Formula; Space group; Case; Functional; Remark; Total-energy difference E − E(ordered Pm) [meV per atom]
CsTlIn2ICl3; No. 1; P1-ordered, unlike-pair fraction 45%; PBEsol+D3(BJ); doubtful: it includes the strain energy of another functional's geometry; -31.88
Ba2SrCaSe3S; No. 1; -; r2SCAN+rVV10+SOC; doubtful: it includes the strain energy of another functional's geometry; 2.495